{"formula": "monoclinic ordered Sn0.25Ge0.75Se2", "sg": "C2", "case": "neutral missing Ge atom (site 2 of 2), 36-atom cell, from the pure elements", "xc": "PET-OMat-S (machine-learned potential)", "defect formation enthalpy ΔHf [eV]": 2.0}
{"formula": "monoclinic Pd2Au6Al", "sg": "C2/m", "xc": "PBEsol", "remark": "without LO-TO splitting", "highest phonon wavenumber at q = 0 (without LO–TO splitting) [cm⁻¹]": 329}
{"formula": "Pb2SeTe", "sg": "R3m", "case": "Sb substituting for Se, 1 in 7", "xc": "SevenNet-0 (machine-learned potential)", "substitution energy [eV]": 1.2}
{"formula": "trigonal Ta2Sn3SSe9", "sg": "P3m1", "case": "neutral missing Se atom (site 2 of 9), 45-atom cell", "xc": "r²SCAN+D3(BJ)", "density of states N(E) averaged over approximately EF ± 0.4 eV [states/eV per atom]": 0.269}
{"formula": "tetragonal BaPd4BiP2", "sg": "P4/mmm", "case": "neutral missing P atom, 32-atom cell", "xc": "r2SCAN", "density of states N(E) averaged over approximately EF ± 0.4 eV [states/eV per atom]": 0.579}
{"formula": "A15 Nb3Pt", "sg": "Pm-3n", "case": "Ga substituting for Nb, 1 in 24", "xc": "r²SCAN+SOC", "remark": "doubtful: it includes the strain energy of another functional's geometry", "substitution energy [eV]": -0.1}
{"formula": "trigonal Nb2W2S7Te", "sg": "P3m1", "xc": "rVV10", "density of states N(E) averaged over approximately EF ± 0.4 eV [states/eV per atom]": 0.451}
{"formula": "cubic Sc6Ga2N", "sg": "Fm-3m", "case": "Zn dopant on a Ga site, 1 in 8", "xc": "LDA", "density of states N(E) averaged over approximately EF ± 0.4 eV [states/eV per atom]": 0.830}
{"formula": "La3Cu", "sg": "Pnma", "case": "(100) surface, 3.5 Å film", "xc": "WC", "density of states N(E) averaged over approximately EF ± 0.2 eV [states/eV per atom]": 1.985}
{"formula": "cubic Cs2NaTlF6", "sg": "Fm-3m", "case": "Au dopant on a Tl site, 1 in 4", "xc": "HSE06", "calculated gap between the highest occupied and lowest unoccupied levels [eV]": 3.079, "total spin moment ms of the cell [μB]": 2, "maximum local spin moment [μB]": 1.128}
{"formula": "rhombohedral Ba2N", "sg": "R-3m", "case": "(10-11) facet, 10.1 Å film", "xc": "SOGGA", "density of states N(E) averaged over approximately EF ± 0.2 eV [states/eV per atom]": 0.556}
{"formula": "cubic CaF2", "sg": "Fm-3m", "case": "(311) facet, 4.9 Å film", "xc": "HSE06", "ionization energy [eV]": 8.1, "measured": "CaF2 (Fm-3m): ionisation energy 11.96 eV (printed as work function, counted from valence band top)"}
{"formula": "trigonal TeP2O6F2", "sg": "P-3", "case": "2D form, 1 layer", "xc": "PBEsol+D3(BJ)", "ionization energy [eV]": 7.4}
{"formula": "Ti4P3", "sg": "I-43d", "xc": "vdW-DF-C09", "density of states N(E) averaged over approximately EF ± 0.4 eV [states/eV per atom]": 0.700}
{"formula": "triclinic ordered ReSe0.5Te1.5", "sg": "P-1", "xc": "rev-vdW-DF2", "remark": "doubtful: it includes the strain energy of another functional's geometry", "heat of formation [eV/atom]": 0.0}
{"formula": "Ba2SrPd", "sg": "Immm", "case": "(010) surface, 12.1 Å film", "xc": "r²SCAN+SOC", "workfunction [eV]": 2.3}
{"formula": "MgCdHg2Se4", "sg": "P-1", "xc": "LDA", "remark": "doubtful: it includes the strain energy of another functional's geometry", "enthalpy of mixing ΔH_mix from the C2/c end members MgHgSe2 and CdHgSe2 [meV/atom]": 1.936}
{"formula": "monoclinic ZrTi2WC4", "sg": "C2/m", "xc": "TPSS", "density of states N(E) averaged over approximately EF ± 0.4 eV [states/eV per atom]": 0.313}
{"formula": "monoclinic LaLuNb2O8", "sg": "P2", "case": "neutral interstitial Li, 24-atom cell", "xc": "PBEsol", "total spin moment ms of the cell [μB]": 1, "maximum local spin moment [μB]": 0.137}
{"formula": "trigonal Co2In3", "sg": "P-3m1", "xc": "r2SCAN", "density of states N(E) averaged over approximately EF ± 0.4 eV [states/eV per atom]": 0.703, "maximum local spin moment [μB]": 1.172}
{"formula": "Zr4NiCu", "sg": "P4/mcc", "case": "neutral Cu vacancy, 24-atom cell, from the pure elements", "xc": "r2SCAN", "defect formation enthalpy ΔHf [eV]": 1.2}
{"formula": "orthorhombic Rb2As3", "sg": "Fmmm", "case": "neutral interstitial O, 30-atom cell, Rb-rich", "xc": "HSE06", "remark": "doubtful: it includes the strain energy of another functional's geometry", "defect formation enthalpy ΔHf [eV]": -1.8}
{"formula": "tetragonal La5As4Bi", "sg": "I4/mmm", "case": "(110) facet, 12.4 Å film", "xc": "r2SCAN", "average nearest-neighbor distance [Å]": 3.055, "geometric slab thickness excluding atomic radii [Å]": 10.20, "min. internuclear distance [Å]": 3.003}
{"formula": "triclinic CdPbHg2Zn2S6", "sg": "P1", "xc": "PET-OMAD-S+D3(BJ) (machine-learned potential)", "heat of formation [eV/atom]": -0.5}